Within RPBE//rev-vdW-DF2, the reaction RuO(OH)* + H* → RuO* + H2O* on Ru(0001) (remark: the saddle is only one stage's, and another may be higher; DFT didn't follow the whole path; the saddle is mainly another motion than the bond's breaking) is found to have an activation barrier with respect to the separately adsorbed reactants of 1.04 eV.